MACE-MPA-0 (machine-learned potential) gives Zr₂MoSiC₄ in P3m1, No. 156 an atomic volume of 14.2 Å^3/atom. DFT (PBEsol) gives Zr₂PtCo₃Si₄ in P4̄m2, No. 115 a compression modulus of 203 GPa. r2SCAN+rVV10 predicts that ZrMo5 in Cmmm has a density of states within about 0.2 eV of the Fermi energy of 0.462 states/eV per atom. DFT (PBEsol) predicts that ScGa₅B₂N₈ in P3m1, No. 156 has a hole effective mass (harmonic mean over directions) of 0.691 m0. PET-OMat-S (machine-learned potential) predicts that Mo₃Ru₄Zn in R3̄m, No. 166 has an atomic volume of 14.6 Å^3/atom. DFT-LDA predicts that AgAu₄PbSn₂ in Pmm2, No. 25 has a calculated E_gap of 0.00 eV. CHGNet 0.3.0 (machine-learned potential) gives RbCuWO4 in I-4 an atomic volume of 20.6 Å^3/atom. HSE06+D3 gives C10H8I2N2Pt in C2/c (at 1.5 GPa) a calculated direct band gap of 2.497 eV. LAK predicts that LiCa₂AgCl₆ in R3, No. 146 (external pressure of 2 GPa) has a strong optical absorption onset E_onset at 10 μm⁻¹ of 5.830 eV, a reflectance R at λ = 589 nm of 8.012 %, a refractive index n (λ = 589 nm) of 1.790, an absorption index k at 589 nm of 0.000, a refractive index n (λ = 193 nm) of 2.173 and an absorption index k at 193 nm of 0.360. DD-r2SCANH gives Y₃ScO₆ in R3̄, No. 148 ((101̄0) in-plane biaxial strain of +1.5%) a calculated E_gap of 7.01 eV. r2SCAN meta-GGA gives Mn₂IrCo₂PdGa₂ in P4̄m2, No. 115 (external pressure of 8 GPa) (remark: doubtful: two programs disagree under PBEsol) a refractive index n (λ = 589 nm) of 3.890 and an absorption index k at 589 nm of 2.584. WC predicts that MnPdSb4 in P2/m (spins up-down-up-down) (remark: doubtful: it includes the strain energy of another functional's geometry) has an energy relative to the solution from a ferromagnetic initial guess of 7.036 meV per Mn atom.